Calculated properties

Crystal & Symmetry & Case & Theory & Remark & Result \\
\hline
NH$_2$/H-terminated AlN(10-10) (one NH$_2$ on each top-layer Al, one H on each top-layer N) & - & surface N atom (bonded to H and Al, and to Hf of the adsorbate; accepting an H bond from N; level with the adsorbate-free surface's top heavy atom) beside the adsorbed product of the step N-H* + Hf(NEtMe)4 → N-Hf(NEtMe)3* + HNEtMe, adsorption density 1.08 nm⁻² & HSE06 ΔSCF on r2SCAN+rVV10 geometries & its lab check passed, but had no case like this; the product may have lower forms & core-level N 1s binding energy (from the vacuum level of the adsorbate-free surface, calibrated to one measured line) 400.09 eV; core-level N 1s binding-energy shift (relative to the substrate's own line) -0.85 eV \\
InGaZnO$_4$:Be (R3m, 25% substitution on the Zn site, [Be] = 3.1×10²¹ cm⁻³) & - & crystal with Ga and Zn in separate layers, periodic array of neutral dopants, at the undoped r2SCAN lattice, site symmetry 3m & r²SCAN & not checked against measurements & mean nearest-neighbor distance of Be 1.758 Å; shortest nearest-neighbor distance of Be 1.691 Å; longest nearest-neighbor distance of Be 1.780 Å; displacement of Be from the lattice site 0.07 Å; mean nearest-neighbor distance of the replaced atom in the undoped host 1.987 Å \\
melt-quenched amorphous InGaZnO$_4$ (quench rate 3 K/ps) & - & O atom (bonded to 3 Ga; 3.84 Å from the defect) at interstitial H (charge +1; as a hydroxyl; nearest metals Ga at 2.3 Å, Ga at 2.4 Å, In at 2.6 Å, Ga at 3.0 Å and Ga at 3.0 Å) & r²SCAN & not checked against measurements; a learned potential made the glass; without the cell's charged background, about 0.2 eV higher per unit of positive charge; with the core hole its sign may differ & initial-state O 1s binding-energy shift (relative to its element's mean in the defect-free film) 0.54 eV; initial-state O 1s binding-energy shift (relative to the same atom without the defect) 0.20 eV \\
elementary step CH$_3$N(CH)CH$_2$CN(CH$_3$)CH$_3$* + O* → CH$_3$N(C)CH$_2$CN(CH$_3$)CH$_3$* + OH* on Ni(111) & - & - & rev-vdW-DF2 & this method missed its lab check; a lower path, on which other bonds change too, may exist & activation barrier from the separately adsorbed reactants 1.10 eV \\
substrate-free MoS$_2$ monolayer with sulfur vacancies on 1/16 of its top-face S sites and adsorbed HfCl$_4$ & - & not dissociated, surface concentration 0.72E14 cm-2 & RPBE-D3//r2SCAN+rVV10 & not checked against measurements & adsorption energy (negative if bound) -0.57 eV \\
MoS$_2$/Al$_2$Se$_3$ heterobilayer with polar α-In$_2$Se$_3$-type Al$_2$Se$_3$ & - & MoS$_2$ (2×2) rotated 30° on the six-coordinate face of the polar monolayer (√3×√3), the latter strained to match and polarized away from the interface & optB86b-vdW & not checked against measurements & valence band maximum relative to the vacuum above -6.119 eV; conduction band minimum relative to the vacuum above -4.964 eV \\
wurtzite gallium nitride & P6$_3$mc, #186 & Sb dopant on a N site, charge +1, spin 1/2, about C1 symmetry, nucleus: Ga with 3 N at 1.91 to 1.94 Å and 1 Sb at 2.42 Å, 2.42 Å from the atom with the most spin & HSE & - & quadrupole coupling eQVzz/h of ⁶⁹Ga 24.8 MHz; field-gradient asymmetry η 0.47; net spin on the atom (in its Voronoi cell) 0.030 electrons; net s spin on the atom (in its PAW sphere) -0.001 electrons; net p spin on the atom (in its PAW sphere) 0.012 electrons; net d spin on the atom (in its PAW sphere) 0.008 electrons \\
In(CH3)3 on bare Ti(0001) & - & not dissociated, surface concentration 0.84E14 cm-2 & r2SCAN+rVV10 & partly dissociated, with a bond stretched by over 18%; may include a change of the slab's magnetic state; the slab's magnetism is unchecked; the slab's magnetism is probably much exaggerated; at best metastable, as a reacted form is lower in r2SCAN+rVV10 & shortest bond from adsorbate In to surface Ti 2.69 Å; shortest bond from adsorbate H to surface Ti 2.13 Å; shortest bond from adsorbate C to surface Ti 2.07 Å; largest change in In-C bond length on adsorption 0.473 Å; largest change in C-H bond length on adsorption 0.036 Å \\